| formula | symmetry | method | result |
|---|---|---|---|
| MnIr2Al8 | Immm | r2SCAN | Mn–Al nearest-neighbor distance 2.58 angstrom; Ir–Al nearest-neighbor distance 2.59 angstrom |
| Tl2Pb2Ge2O7 | P-3m1 | r2SCAN | Ge–O nearest-neighbor distance 1.75 angstrom; Pb–O nearest-neighbor distance 2.20 angstrom; Tl–O nearest-neighbor distance 2.90 angstrom |
| FeNi₈Pd₃ | Pm | r2SCAN | closest Ni–Ni contact distance 2.38 angstrom; Fe–Ni nearest-neighbor distance 2.41 angstrom; Ni–Pd nearest-neighbor distance 2.55 angstrom |
| ScNi5In7 | Imm2 | r2SCAN | Ni–In nearest-neighbor distance 2.59 angstrom; Sc–In nearest-neighbor distance 2.94 angstrom |